A (110) slab of half-Heusler ZnLiAs (F-43m, #216) (16.6 Å slab) was studied in rev-vdW-DF2, where its electron affinity equals 3.5 eV.
A (010) slab of monoclinic CrNa2F4 (P2_1/c, #14) (18.7 Å slab) was studied in vdW-DF-C09, where its electron affinity equals 1.5 eV.
A (010) slab of orthorhombic GaInSc3N5 (Imm2, #44) (4.5 Å slab) was studied in r2SCAN+rVV10, where its electron affinity equals 2.6 eV.
Within HISS+SOC, a (010) slab of monoclinic HgSn2Pb2S5 (Cm, #8) (8.3 Å slab) is found to have an electron affinity of 3.4 eV.
The (010) surface of CuIn2Se3Cl (Cm) (4.1 Å film) was studied in DFT (PBEsol), where its electron affinity equals 4.5 eV.
Within DFT-LDA, an ultrathin sheet of PbGe2Br6 is found to have an electron affinity of 4.6 eV.
Within HSEsol+SOC, a (100) slab of orthorhombic Ga2BAs2Sb (Imm2, #44) (7.8 Å slab) is found to have an electron affinity of 4.3 eV.
A (001) slab of monoclinic ScSbO4 (P2_1/c, #14) (10.5 Å slab) was studied in r2SCAN+D3(BJ), where its electron affinity equals 4.4 eV.
Within r2SCAN+rVV10, an ultrathin sheet of monoclinic Mn2GeBr6 (C2/m, #12) (2-layer stack) is found to have an electron affinity of 3.8 eV.
A (11-20) slab of rhombohedral HgMnTe2 (R-3m, #166) (3.8 Å slab) was studied in DFT (PBEsol), where its electron affinity equals 4.6 eV.
Within r2SCAN meta-GGA, the (100) surface of Ca2CdAsSb (Cmc21) (4.4 Å film) is found to have an electron affinity of 3.2 eV.
Within HSE12s, the (110) surface of BaYAgSe3 (Cmcm) (8.1 Å film) is found to have an electron affinity of 2.6 eV.
Within HSE06 hybrid DFT, the (110) surface of SnPo (F-43m) (5.1 Å film) is found to have an electron affinity of 3.5 eV.
Within DFT (PBEsol), a (010) slab of orthorhombic ZnHgSeTe (Pmn2_1, #31) (8.7 Å slab) is found to have an electron affinity of 4.0 eV.
Within DFT (PBEsol), a (11-20) slab of hexagonal AuLiC2 (P-6m2, #187) (16.9 Å slab) is found to have an electron affinity of 5.1 eV.
A (010) slab of orthorhombic ZrLu2O5 (Cmcm, #63) (10.9 Å slab) was studied in r2SCAN+D3(BJ)-ATM, where its electron affinity equals 3.1 eV.
Within DFT (PBEsol), a (10-10)-oriented film of CdCaCs2I6 (thickness ~7 Å, Br replacing the outermost I atoms) is found to have an electron affinity of 2.6 eV.
A (100) slab of orthorhombic Ga4InSb5 (Imm2, #44) (6.6 Å slab) was studied in HLE16, where its electron affinity equals 4.9 eV.
A (100) slab of tetragonal Zn2SnCdTe4 (I-4, #82) (16.3 Å slab) was studied in HSE06 hybrid DFT, where its electron affinity equals 4.1 eV.
A (010) slab of monoclinic SnZnCu2SeTe3 (Cm, #8) (8.5 Å slab) was studied in GAM, where its electron affinity equals 3.5 eV.
A (11-20) slab of trigonal FeCs2F6 (P-3m1, #164) (12.2 Å slab) was studied in DFT (PBEsol), where its electron affinity equals 5.4 eV.
Within rVV10, an ultrathin sheet of orthorhombic BiSbSe3 (Pmn2_1, #31) (3-layer stack) (remark: doubtful) is found to have an electron affinity of 4.5 eV.
Within DFT (PBEsol), a (11-20) slab of rhombohedral ZnCdMg2Te4 (R3m, #160) (11.2 Å slab) is found to have an electron affinity of 3.6 eV.
Within HISS, the (010) surface of Na2UO3 (C2/m) (5.1 Å film) is found to have an electron affinity of 1.5 eV.
A (11-20) slab of rhombohedral NbLa2MgO6 (R-3, #148) (5.7 Å slab) was studied in r2SCAN+rVV10, where its electron affinity equals 3.0 eV.
The (100) surface of In2Ga3As2Sb3 (Imm2) (8.6 Å film) was studied in HISS, where its electron affinity equals 3.9 eV.
A (010) slab of monoclinic BiSnCuTe3 (P2_1/m, #11) (4.2 Å slab) was studied in r2SCAN meta-GGA, where its electron affinity equals 3.8 eV.
Within vdW-DF2, a (11-20) slab of rhombohedral Hg2NaRbBr6 (R-3, #148) (14.2 Å slab) (remark: doubtful: the cells may differ in a second way, such as a distortion that only some of them made, so their differences needn't come from the stated change) is found to have an electron affinity of 4.8 eV.
Within r2SCAN+rVV10+SOC, a sheet of WSTe (R3m) (1 layer) (remark: doubtful) is found to have an electron affinity of 4.6 eV.
A (010) slab of monoclinic HgCd4SeTe4 (Cm, #8) (4.5 Å slab) was studied in HLE16, where its electron affinity equals 4.3 eV.
A (110) slab of orthorhombic CdAg2SiSe2Te2 (Fmm2, #42) (12.1 Å slab) was studied in DFT (PBEsol) (remark: doubtful: the cells may differ in a second way, such as a distortion that only some of them made, so their differences needn't come from the stated change), where its electron affinity equals 4.6 eV.
Within HSE06 hybrid DFT, a neutral Ti-on-Zr antisite in a sheet of ZrTiI4 (36-atom cell) is found to have an electron affinity of 3.9 eV.